Computed values

Ba2CaRuFe2O9 in P-3m1 / r²SCAN+rVV10 (remark: doubtful: the cell and its end members may not have kept one structure) / mixing enthalpy with respect to P-3m1 Ba3RuFe2O9 and P-3m1 Ca3RuFe2O9: 13.40 meV atom⁻¹
BaCa2RuFe2O9 in P3m1, No. 156 / OFR2 (remark: doubtful: it includes the strain energy of another functional's geometry) / mixing enthalpy with respect to P-3m1 Ba3RuFe2O9 and P-3m1 Ca3RuFe2O9: 9.853 meV atom⁻¹